Relaxed structures from a DFT study of a Si dangling bond (backed by three Si, a centre of the Pb family) near the interface of SiO2 on Si(001)

They can include metastable forms and reference structures, such as a clean host or a free molecule. Learned potentials proposed many of the starting structures, and made any amorphous part.

A reaction's end (H8O86Si166), relaxed in r2SCAN:
260
Lattice="12.1738 0 0 0 12.1738 0 -0.3008 0.1299 29.8115" pbc="T T T"
O 0.976 8.329 -0.001
O 5.98 6.067 0.102
Si 9.366 11.25 0.106
O 3.818 1.389 0.209
Si 2.47 8.953 0.404
Si 2.267 0.925 0.536
O 10.426 10.09 0.474
Si 4.491 5.551 0.641
Si 11.737 7.679 0.63
Si 7.122 10.565 0.626
Si 5.296 1.922 0.696
Si 11.915 3.909 0.73
Si 7.468 6.614 0.671
Si 9.568 3.284 0.892
O 9.884 0.306 1.008
Si 2.329 10.984 1.681
Si 3.526 7.341 1.823
Si 6.121 0.078 1.921
Si 1.122 2.434 1.947
Si 7.211 8.587 1.93
Si 10.915 9.433 1.92
Si 8.421 4.964 2.035
Si 12.11 5.869 1.98
Si 4.828 3.735 2.072
Si 9.668 1.393 2.216
Si 4.181 11.56 3.145
Si 5.333 8.008 3.24
Si 0.521 10.417 3.162
Si 2.925 3.139 3.315
Si 1.772 6.64 3.258
Si 9.047 9.092 3.328
Si 7.811 0.687 3.432
Si 11.588 1.781 3.447
Si 6.651 4.282 3.411
Si 10.256 5.554 3.385
Si 1.13 8.548 4.541
Si 3.551 1.218 4.562
Si 5.999 6.177 4.641
Si 4.758 9.803 4.628
Si 10.882 3.677 4.692
Si 2.37 4.916 4.721
Si 8.448 10.959 4.668
Si -0.043 12.108 4.722
Si 7.211 2.478 4.788
Si 9.658 7.342 4.758
Si 1.785 0.607 6.018
Si 5.337 1.832 6.02
Si 0.526 4.304 6.046
Si 4.207 5.527 6.038
Si 11.528 7.969 6.018
Si 2.935 9.154 5.971
Si 6.6 10.366 6.011
Si 10.266 11.554 6.046
Si 9.07 3.069 6.078
Si 7.807 6.734 6.058
Si 9.673 1.226 7.398
Si 1.147 2.452 7.368
Si 4.78 3.674 7.381
Si 8.433 4.9 7.412
Si -0.069 6.133 7.39
Si 3.571 7.351 7.377
Si 7.209 8.557 7.409
Si 10.883 9.753 7.418
Si 2.362 10.963 7.381
Si 5.989 12.192 7.379
Si 7.826 0.635 8.734
Si 11.498 1.853 8.744
Si 2.96 3.075 8.74
Si 10.274 5.518 8.747
Si 1.757 6.722 8.747
Si 4.176 11.569 8.748
Si 6.603 4.268 8.757
Si 5.392 7.935 8.766
Si 9.046 9.141 8.772
Si 0.535 10.39 8.758
Si -0.071 0.049 10.118
Si 3.565 1.243 10.093
Si 7.234 2.455 10.114
Si 10.899 3.689 10.106
Si 2.375 4.895 10.112
Si 5.988 6.089 10.132
Si 9.639 7.299 10.134
Si 1.127 8.544 10.093
Si 4.788 9.761 10.117
Si 8.437 10.993 10.102
Si 5.394 1.842 11.449
Si 2.952 9.131 11.445
Si 1.75 0.657 11.484
Si 9.063 3.1 11.467
Si 0.569 4.272 11.473
Si 4.172 5.489 11.521
Si 7.816 6.673 11.508
Si 11.481 7.919 11.456
Si 6.612 10.391 11.464
Si 10.261 11.621 11.456
Si 9.682 1.294 12.822
Si -0.033 6.096 12.813
Si 7.188 8.541 12.79
Si 10.833 9.758 12.765
Si 2.337 10.955 12.77
Si 5.996 12.218 12.831
Si 1.19 2.48 12.894
Si 4.81 3.634 12.855
Si 8.444 4.86 12.921
Si 3.534 7.34 12.858
Si 8.991 9.19 14.119
Si 0.502 10.315 14.085
Si 4.143 11.544 14.138
Si 7.831 0.743 14.161
Si 11.498 1.901 14.212
Si 10.354 5.508 14.188
Si 5.376 7.968 14.173
Si 3.054 3.005 14.293
Si 6.579 4.222 14.29
Si 1.739 6.686 14.254
Si 9.718 7.397 15.441
Si 8.374 11.06 15.433
Si -0.099 12.145 15.409
Si 5.977 6.159 15.509
Si 3.592 1.093 15.636
Si 10.925 3.711 15.64
Si 2.507 4.883 15.612
Si 1.054 8.539 15.558
Si 4.78 9.772 15.558
Si 7.156 2.384 15.754
Si 7.946 6.586 16.67
Si 10.284 11.436 16.719
Si 1.771 0.089 16.804
Si 2.834 9.342 16.823
Si 6.452 10.915 16.781
Si 8.895 3.547 16.895
Si 0.684 4.311 16.934
Si 11.253 8.461 16.884
Si 5.548 1.033 17
Si 4.304 5.567 17.038
O 8.294 5.056 17.143
O 10.737 9.956 17.257
O 2.328 10.812 17.322
O 0.424 5.764 17.628
H 4.794 4.341 17.739
H 10.039 0.152 17.885
O 7.858 7.611 17.939
O 1.232 0.732 18.199
O 1.028 3.311 18.18
O 3.063 8.417 18.172
O 6.912 10.155 18.179
O 9.243 3.096 18.434
O 11.353 7.841 18.392
Si 4.144 7.304 18.671
Si 11.714 6.345 18.846
Si 7.037 8.674 18.829
Si 1.572 2.058 19.041
O 10.374 5.469 18.983
O 5.538 8.087 18.959
Si 4.616 1.319 19.197
O 3.188 2.129 19.21
Si 9.683 4.146 19.598
O 4.359 11.996 19.814
O 5.605 2.14 20.19
O 0.406 6.346 20.191
O 3.728 6.747 20.164
O 7.821 8.815 20.233
O 0.781 1.936 20.449
O 8.414 4.633 20.444
O 10.788 3.425 20.495
H 1.98 4.52 20.483
H 2.566 4.094 20.637
H 2.136 11.02 20.575
O 6.086 5.74 20.787
O 10.58 0.882 21.14
O 7.991 1.477 21.068
H 2.411 7.965 21.118
O 8.723 11.152 21.117
Si 3.463 11.396 21.054
Si 11.542 2.193 21.187
Si 4.735 6.384 21.407
Si 6.543 2.038 21.505
Si 7.275 4.931 21.524
Si 8.115 9.717 21.545
Si 9.101 0.45 21.645
Si 0.525 6.967 21.676
O 4.187 10.107 21.711
O 1.71 8.057 21.773
O 6.719 3.527 22.113
O 11.305 7.68 22.053
O 3.342 0.378 22.188
O 5.108 7.728 22.208
O 6.715 9.879 22.327
O 4.057 5.281 22.365
O 9.176 9.051 22.546
O 5.859 1.084 22.632
Si 5.241 9.288 22.606
O 11.784 2.651 22.721
O 0.758 5.7 22.655
O 7.781 5.843 22.765
Si 4.331 1.152 23.199
O 3.902 2.705 23.161
O 9.973 4.576 23.203
Si 10.382 8.251 23.235
O 9.014 0.54 23.262
Si 3.89 4.247 23.597
Si 11.004 3.511 23.851
Si 8.957 5.653 23.861
O 9.74 7.04 24.11
Si 1.073 5.315 24.183
O 11.286 9.155 24.236
O 4.986 9.439 24.207
O 2.46 4.519 24.283
O 11.288 0.235 24.459
Si 9.838 0.935 24.586
O 4.237 0.462 24.669
O 10.094 2.522 24.746
O -0.087 4.319 24.739
O 5.046 4.497 24.711
O 1.135 6.669 25.045
O 1.691 11.996 24.958
O 4.812 7.049 25.129
O 8.381 5.113 25.263
Si 5.437 8.504 25.455
O 7.064 8.489 25.606
Si 0.215 12.163 25.604
Si 11.178 9.385 25.845
Si 3.083 12.279 25.751
O 9.051 0.446 25.887
Si 4.946 5.623 25.872
O 9.585 9.432 26.103
O -0.247 10.759 26.308
Si 1.115 7.381 26.492
O 2.26 8.525 26.507
O 0.311 1.326 26.559
O 11.862 8.144 26.65
Si 8.07 9.265 26.622
O 2.908 1.396 26.724
Si 7.749 5.076 26.743
O 3.318 11.006 26.715
O 3.668 5.272 26.776
O 6.281 5.75 26.764
O 7.447 10.75 26.815
O 4.82 8.968 26.884
O 7.459 3.553 27.182
Si 8.271 12.095 27.178
Si 3.326 9.483 27.253
Si 1.556 1.932 27.451
O 1.749 3.553 27.61
O 1.377 6.213 27.606
O 7.264 1.035 27.755
Si 2.471 5.012 27.819
O 8.739 5.876 27.753
O 8.168 8.471 28.026
Si 7.284 2.516 28.4
O 9.322 11.729 28.352
Si 8.742 7.15 28.789
O 3.023 9.395 28.843
O 1.273 1.213 28.878
H -0.159 4.276 29.132
O 5.893 2.615 29.24
H 6.033 10.478 29.195
O 8.563 2.793 29.345
O 3.157 5.149 29.283
O 10.272 7.422 29.32

A reaction's end (H8O86Si166), relaxed in r2SCAN:
260
Lattice="12.1738 0 0 0 12.1738 0 -0.3008 0.1299 29.8115" pbc="T T T"
O 0.973 8.326 0.001
O 5.978 6.072 0.101
Si 9.366 11.251 0.108
O 3.813 1.389 0.212
Si 2.468 8.947 0.406
Si 2.263 0.924 0.542
O 10.424 10.09 0.476
Si 4.49 5.553 0.636
Si 11.733 7.678 0.632
Si 7.121 10.568 0.626
Si 5.292 1.921 0.698
Si 11.912 3.911 0.729
Si 7.465 6.62 0.674
Si 9.564 3.285 0.89
O 9.885 0.306 1.01
Si 2.327 10.982 1.68
Si 3.523 7.339 1.825
Si 6.118 0.08 1.923
Si 1.119 2.437 1.948
Si 7.207 8.592 1.931
Si 10.913 9.434 1.922
Si 8.418 4.966 2.033
Si 12.106 5.869 1.982
Si 4.826 3.737 2.068
Si 9.666 1.396 2.216
Si 4.177 11.563 3.145
Si 5.329 8.012 3.24
Si 0.519 10.42 3.163
Si 2.922 3.144 3.314
Si 1.768 6.643 3.259
Si 9.044 9.097 3.329
Si 7.808 0.692 3.431
Si 11.585 1.786 3.448
Si 6.647 4.287 3.408
Si 10.251 5.557 3.385
Si 1.127 8.553 4.542
Si 3.548 1.224 4.56
Si 5.996 6.182 4.641
Si 4.754 9.808 4.628
Si 10.878 3.682 4.693
Si 2.367 4.921 4.722
Si 8.445 10.965 4.668
Si -0.046 12.113 4.721
Si 7.207 2.485 4.786
Si 9.655 7.347 4.758
Si 1.782 0.615 6.016
Si 5.333 1.839 6.019
Si 0.522 4.311 6.046
Si 4.204 5.535 6.038
Si 11.524 7.976 6.018
Si 2.932 9.161 5.972
Si 6.596 10.374 6.009
Si 10.263 11.561 6.046
Si 9.066 3.077 6.078
Si 7.803 6.741 6.058
Si 9.669 1.233 7.397
Si 1.144 2.461 7.367
Si 4.777 3.682 7.38
Si 8.429 4.908 7.412
Si -0.072 6.141 7.391
Si 3.569 7.36 7.378
Si 7.204 8.565 7.407
Si 10.879 9.761 7.418
Si 2.358 10.972 7.38
Si 5.987 12.2 7.377
Si 7.822 0.645 8.734
Si 11.494 1.864 8.741
Si 2.957 3.085 8.738
Si 10.269 5.529 8.748
Si 1.754 6.733 8.747
Si 4.173 11.58 8.746
Si 6.6 4.278 8.758
Si 5.389 7.946 8.768
Si 9.039 9.152 8.77
Si 0.531 10.4 8.756
Si -0.075 0.061 10.114
Si 3.563 1.253 10.09
Si 7.231 2.466 10.115
Si 10.895 3.699 10.105
Si 2.373 4.906 10.111
Si 5.986 6.1 10.133
Si 9.631 7.312 10.132
Si 1.124 8.556 10.092
Si 4.785 9.774 10.116
Si 8.432 11.004 10.102
Si 5.391 1.853 11.449
Si 11.472 7.937 11.449
Si 2.949 9.145 11.443
Si 1.747 0.668 11.479
Si 9.059 3.112 11.468
Si 0.566 4.285 11.469
Si 4.169 5.501 11.522
Si 7.812 6.685 11.511
Si 6.607 10.404 11.466
Si 10.257 11.638 11.453
Si 5.995 0.059 12.834
Si 9.677 1.307 12.822
Si -0.046 6.113 12.799
Si 7.183 8.555 12.793
Si 10.832 9.778 12.761
Si 2.334 10.97 12.769
Si 1.189 2.491 12.886
Si 4.809 3.645 12.855
Si 8.443 4.872 12.925
Si 3.532 7.355 12.855
Si 8.991 9.214 14.112
Si 0.499 10.333 14.087
Si 4.139 11.56 14.139
Si 7.827 0.761 14.168
Si 11.499 1.912 14.205
Si 10.355 5.522 14.19
Si 1.719 6.714 14.234
Si 5.372 7.978 14.178
Si 3.048 3.021 14.287
Si 6.579 4.228 14.293
Si 9.725 7.425 15.428
Si 8.367 11.074 15.437
Si -0.103 12.163 15.411
Si 5.974 6.162 15.51
Si 3.589 1.111 15.636
Si 10.935 3.717 15.635
Si 2.479 4.914 15.577
Si 1.051 8.557 15.56
Si 4.771 9.787 15.559
Si 7.159 2.399 15.77
Si 7.956 6.611 16.647
Si 10.278 11.454 16.72
Si 1.765 0.116 16.805
Si 2.826 9.366 16.833
Si 6.442 10.928 16.782
Si 8.917 3.566 16.897
Si 0.686 4.335 16.933
Si 11.252 8.481 16.889
Si 5.539 1.044 17.01
Si 4.255 5.601 17
O 8.361 5.096 17.112
O 10.734 9.976 17.262
O 2.31 10.835 17.327
O 0.409 5.795 17.601
H 4.643 4.344 17.692
H 10.033 0.173 17.884
O 7.858 7.631 17.919
O 1.239 0.781 18.196
O 1.055 3.37 18.203
O 3.06 8.45 18.189
O 6.892 10.165 18.181
O 9.273 3.136 18.44
O 11.362 7.867 18.399
H 6.638 4.224 18.581
Si 4.132 7.313 18.66
H 6.559 3.52 18.788
Si 11.737 6.371 18.849
Si 7.03 8.68 18.819
Si 1.583 2.099 19.049
O 10.399 5.499 19.02
O 5.538 8.075 18.952
Si 4.588 1.3 19.214
O 3.196 2.173 19.236
Si 9.706 4.173 19.619
O 4.275 11.969 19.78
O 3.727 6.719 20.14
O 0.466 6.365 20.17
O 7.826 8.815 20.215
O 5.584 2.046 20.252
O 0.803 1.978 20.463
O 10.8 3.431 20.51
O 8.45 4.66 20.482
H 2.098 10.995 20.652
O 6.093 5.731 20.799
O 10.598 0.879 21.132
O 8.005 1.466 21.074
H 2.423 8.001 21.138
O 8.73 11.142 21.13
Si 3.448 11.368 21.066
Si 11.553 2.198 21.195
Si 4.719 6.353 21.392
Si 6.558 2.006 21.539
Si 7.282 4.926 21.538
Si 8.124 9.698 21.538
Si 9.12 0.441 21.646
Si 0.559 6.944 21.672
O 4.203 10.074 21.679
O 1.742 8.033 21.817
O 6.725 3.512 22.104
O 11.332 7.644 22.053
O 3.389 0.342 22.208
O 5.079 7.692 22.211
O 4.021 5.228 22.316
O 6.724 9.831 22.325
O 9.197 9.021 22.517
O 0.783 5.661 22.634
Si 5.24 9.253 22.595
O 5.902 1.067 22.695
O 11.785 2.637 22.735
O 7.769 5.828 22.794
Si 4.362 1.125 23.228
O 3.918 2.672 23.176
O 9.974 4.563 23.208
Si 10.399 8.229 23.221
O 9.035 0.54 23.261
Si 3.89 4.223 23.578
Si 11.007 3.504 23.861
Si 8.963 5.642 23.871
O 9.751 7.029 24.106
Si 1.086 5.298 24.172
O 11.291 9.147 24.221
O 4.982 9.426 24.193
O 2.467 4.492 24.281
O 11.298 0.227 24.462
Si 9.851 0.93 24.592
O 4.253 0.441 24.698
O -0.082 4.319 24.74
O 5.055 4.508 24.675
O 10.105 2.516 24.763
O 1.154 6.662 25.019
O 1.701 11.987 24.965
O 4.801 7.047 25.131
O 8.406 5.103 25.279
Si 5.434 8.5 25.449
O 7.062 8.485 25.597
Si 0.223 12.15 25.607
Si 11.181 9.371 25.831
Si 3.088 12.27 25.768
O 9.057 0.436 25.887
Si 4.949 5.613 25.855
O 9.588 9.419 26.092
O -0.242 10.743 26.302
Si 1.124 7.37 26.469
O 2.264 8.519 26.499
O 0.314 1.312 26.564
O 11.867 8.125 26.628
Si 8.072 9.256 26.613
O 2.91 1.391 26.735
Si 7.752 5.068 26.748
O 6.285 5.743 26.745
O 3.31 11.001 26.739
O 3.68 5.238 26.762
O 7.454 10.743 26.811
O 4.822 8.969 26.878
O 7.453 3.545 27.183
Si 8.274 12.088 27.178
Si 3.327 9.472 27.256
Si 1.555 1.924 27.457
O 1.748 3.545 27.614
O 1.387 6.202 27.582
O 7.266 1.027 27.754
Si 2.479 5.001 27.807
O 8.731 5.864 27.769
O 8.168 8.463 28.016
Si 7.282 2.507 28.401
O 9.324 11.726 28.354
Si 8.739 7.149 28.792
O 3.025 9.372 28.846
O 1.266 1.209 28.885
H -0.16 4.281 29.132
O 5.889 2.607 29.239
H 6.033 10.482 29.194
O 8.559 2.789 29.346
O 3.161 5.155 29.271
O 10.27 7.423 29.32

A reaction's end (H8O86Si166), relaxed in r2SCAN:
260
Lattice="12.1738 0 0 0 12.1738 0 -0.3008 0.1299 29.8115" pbc="T T T"
O 0.972 8.326 0.001
O 5.978 6.072 0.101
Si 9.365 11.251 0.109
O 3.813 1.389 0.212
Si 2.467 8.947 0.406
Si 2.263 0.924 0.542
O 10.423 10.09 0.476
Si 4.489 5.553 0.636
Si 11.733 7.678 0.633
Si 7.12 10.568 0.626
Si 5.292 1.921 0.698
Si 11.912 3.911 0.729
Si 7.465 6.62 0.674
Si 9.564 3.285 0.89
O 9.884 0.306 1.01
Si 2.327 10.982 1.68
Si 3.523 7.339 1.825
Si 6.118 0.08 1.923
Si 1.119 2.437 1.949
Si 7.207 8.592 1.932
Si 10.912 9.434 1.922
Si 8.418 4.966 2.034
Si 12.106 5.869 1.982
Si 4.825 3.737 2.068
Si 9.666 1.396 2.216
Si 4.177 11.563 3.146
Si 5.329 8.012 3.241
Si 0.518 10.42 3.163
Si 2.922 3.144 3.314
Si 1.768 6.643 3.26
Si 9.044 9.096 3.329
Si 7.808 0.692 3.432
Si 11.584 1.786 3.449
Si 6.646 4.287 3.409
Si 10.251 5.557 3.385
Si 1.127 8.552 4.542
Si 3.548 1.224 4.561
Si 5.996 6.182 4.641
Si 4.754 9.807 4.628
Si 10.878 3.682 4.694
Si 2.367 4.921 4.723
Si 8.445 10.965 4.668
Si -0.046 12.113 4.722
Si 7.207 2.485 4.787
Si 9.655 7.346 4.759
Si 1.782 0.614 6.017
Si 5.333 1.839 6.019
Si 0.523 4.311 6.047
Si 4.204 5.534 6.038
Si 11.524 7.975 6.019
Si 2.932 9.161 5.972
Si 6.596 10.374 6.01
Si 10.263 11.561 6.046
Si 9.066 3.076 6.078
Si 7.803 6.74 6.058
Si 9.67 1.233 7.398
Si 1.144 2.46 7.367
Si 4.778 3.682 7.381
Si 8.429 4.907 7.412
Si -0.072 6.14 7.391
Si 3.569 7.359 7.378
Si 7.204 8.565 7.407
Si 10.879 9.76 7.418
Si 2.359 10.971 7.38
Si 5.987 12.2 7.378
Si 7.822 0.644 8.735
Si 11.494 1.864 8.742
Si 2.958 3.084 8.739
Si 10.269 5.528 8.748
Si 1.755 6.732 8.747
Si 4.173 11.579 8.746
Si 6.6 4.278 8.758
Si 5.389 7.945 8.768
Si 9.04 9.151 8.77
Si 0.531 10.4 8.757
Si -0.074 0.061 10.115
Si 3.564 1.252 10.091
Si 7.232 2.465 10.115
Si 10.896 3.698 10.106
Si 2.373 4.905 10.112
Si 5.986 6.099 10.133
Si 9.631 7.311 10.132
Si 1.124 8.555 10.092
Si 4.785 9.773 10.117
Si 8.433 11.003 10.102
Si 5.391 1.852 11.449
Si 11.473 7.936 11.449
Si 2.95 9.145 11.444
Si 1.747 0.667 11.479
Si 9.06 3.111 11.468
Si 0.566 4.284 11.47
Si 4.17 5.5 11.523
Si 7.812 6.684 11.512
Si 6.608 10.403 11.466
Si 10.258 11.637 11.453
Si 5.995 0.058 12.834
Si 9.677 1.306 12.823
Si -0.045 6.112 12.799
Si 7.183 8.554 12.793
Si 10.833 9.777 12.761
Si 2.334 10.969 12.77
Si 1.189 2.49 12.887
Si 4.809 3.644 12.855
Si 8.443 4.871 12.926
Si 3.532 7.354 12.856
Si 8.991 9.213 14.112
Si 0.5 10.332 14.088
Si 4.139 11.559 14.139
Si 7.828 0.76 14.169
Si 11.499 1.911 14.206
Si 10.355 5.521 14.19
Si 1.72 6.713 14.235
Si 5.372 7.978 14.178
Si 3.049 3.02 14.288
Si 6.579 4.227 14.294
Si 9.725 7.424 15.428
Si 8.368 11.073 15.437
Si -0.103 12.162 15.411
Si 5.974 6.162 15.511
Si 3.589 1.11 15.637
Si 10.935 3.716 15.636
Si 2.48 4.913 15.578
Si 1.052 8.556 15.561
Si 4.771 9.786 15.56
Si 7.16 2.398 15.771
Si 7.956 6.611 16.648
Si 10.278 11.453 16.72
Si 1.765 0.115 16.806
Si 2.826 9.365 16.833
Si 6.443 10.927 16.782
Si 8.917 3.566 16.898
Si 0.687 4.334 16.934
Si 11.253 8.48 16.889
Si 5.54 1.043 17.011
Si 4.255 5.601 17.001
O 8.359 5.095 17.113
O 10.735 9.975 17.262
O 2.31 10.834 17.327
O 0.41 5.794 17.602
H 4.644 4.345 17.695
H 10.034 0.171 17.885
O 7.858 7.63 17.919
O 1.239 0.779 18.197
O 1.056 3.369 18.204
O 3.061 8.45 18.19
O 6.892 10.164 18.181
O 9.272 3.135 18.441
O 11.362 7.866 18.399
H 6.632 4.218 18.582
Si 4.132 7.313 18.661
H 6.563 3.514 18.794
Si 11.737 6.37 18.85
Si 7.03 8.679 18.819
Si 1.583 2.098 19.049
O 10.399 5.498 19.02
O 5.538 8.075 18.954
Si 4.588 1.299 19.215
O 3.196 2.172 19.236
Si 9.706 4.172 19.619
O 4.274 11.968 19.78
O 3.727 6.719 20.142
O 0.465 6.365 20.172
O 7.827 8.815 20.215
O 5.583 2.044 20.254
O 0.803 1.977 20.463
O 10.8 3.431 20.51
O 8.451 4.66 20.484
H 2.097 10.997 20.652
O 6.092 5.731 20.799
O 10.598 0.879 21.133
O 8.005 1.466 21.075
H 2.423 8 21.141
O 8.73 11.142 21.13
Si 3.447 11.367 21.066
Si 11.553 2.198 21.196
Si 4.719 6.353 21.393
Si 6.558 2.006 21.54
Si 7.282 4.925 21.539
Si 8.123 9.698 21.538
Si 9.121 0.44 21.647
Si 0.558 6.945 21.673
O 4.2 10.073 21.679
O 1.739 8.035 21.817
O 6.725 3.512 22.104
O 11.33 7.645 22.053
O 3.39 0.342 22.208
O 5.079 7.692 22.212
O 4.021 5.228 22.316
O 6.722 9.832 22.323
O 9.194 9.021 22.52
O 0.781 5.662 22.636
Si 5.239 9.253 22.595
O 5.903 1.067 22.697
O 11.785 2.637 22.736
O 7.768 5.828 22.794
Si 4.362 1.125 23.229
O 3.917 2.672 23.177
O 9.973 4.563 23.208
Si 10.398 8.229 23.222
O 9.034 0.538 23.262
Si 3.89 4.222 23.579
Si 11.007 3.504 23.861
Si 8.962 5.642 23.872
O 9.751 7.029 24.107
Si 1.085 5.298 24.172
O 11.29 9.147 24.221
O 4.982 9.427 24.193
O 2.466 4.492 24.281
O 11.298 0.227 24.462
Si 9.85 0.929 24.592
O 4.253 0.441 24.698
O -0.083 4.319 24.741
O 5.054 4.507 24.676
O 10.104 2.516 24.762
O 1.153 6.662 25.02
O 1.7 11.987 24.966
O 4.801 7.047 25.131
O 8.405 5.103 25.28
Si 5.434 8.5 25.449
O 7.062 8.485 25.597
Si 0.222 12.151 25.608
Si 11.181 9.372 25.832
Si 3.087 12.27 25.769
O 9.057 0.436 25.888
Si 4.949 5.613 25.855
O 9.588 9.42 26.093
O -0.243 10.744 26.302
Si 1.123 7.37 26.47
O 2.263 8.519 26.499
O 0.313 1.313 26.564
O 11.866 8.126 26.628
Si 8.071 9.257 26.613
O 2.909 1.391 26.735
Si 7.751 5.068 26.748
O 6.284 5.744 26.746
O 3.309 11.001 26.74
O 3.679 5.239 26.763
O 7.453 10.743 26.812
O 4.822 8.969 26.878
O 7.452 3.546 27.183
Si 8.274 12.088 27.178
Si 3.326 9.472 27.257
Si 1.555 1.925 27.457
O 1.748 3.545 27.614
O 1.387 6.203 27.583
O 7.265 1.027 27.754
Si 2.478 5.001 27.807
O 8.731 5.864 27.77
O 8.167 8.463 28.017
Si 7.281 2.508 28.401
O 9.323 11.726 28.355
Si 8.739 7.149 28.793
O 3.025 9.372 28.846
O 1.266 1.209 28.885
H -0.16 4.281 29.132
O 5.889 2.607 29.239
H 6.032 10.481 29.195
O 8.558 2.789 29.346
O 3.161 5.155 29.272
O 10.269 7.423 29.32
